First-principles data

With SCAN, we obtain for ordered PtGe0.25Si0.75 (space group No. 6) (uniaxial strain ε = +2% along [100]) a density of states within about 0.2 eV of the Fermi energy of 0.232 states/eV per atom.

With DFT-PBEsol, we obtain for Mg2Zn3CdO6 (space group No. 8) (+3% [010] uniaxial strain, lateral dimensions fixed) an E_strained − E_unstrained of 5.930 meV per atom and a σ (uniaxial, tension positive) of 5.241 GPa.

With PET-OMat-S (machine-learned potential), we obtain for Zr3S4 (space group No. 65) (+1.5% (100) biaxial strain) an E_strained − E_unstrained of 4.677 meV per atom and an average in-plane stress (σ_xx + σ_yy)/2 (tensile > 0) of 2.481 GPa.

With DFT-PBE, we obtain for Nb2Fe21C6 (space group No. 225) a V/N of 10.1 Å3/atom.

With DFT (r2SCAN), we obtain for W2MoO9 (space group No. 123) a V/N of 13.8 Å3/atom.

With revTPSS, we obtain for Ti3Al5 (space group No. 123) a computed electronic band gap of 0.00 eV.

Calculations on cubic perovskite SrHfO3 (+1.6% [110] uniaxial strain, lateral dimensions fixed) with DFT-PBE yield an E_strained − E_unstrained of 2.967 meV per atom and a σ (uniaxial, tension positive) of 4.452 GPa.

Calculations on V6GeSi (space group Pm-3) (+2.4% uniaxial strain along [001]) with SevenNet-l3i5 (machine-learned potential) yield a V/N of 13.4 Å3/atom.